Simulation summary

formula	space group	method	volume per atom [Å³ per atom]
SrAs₂O₆	P3̄1m, #162	LDA	12.4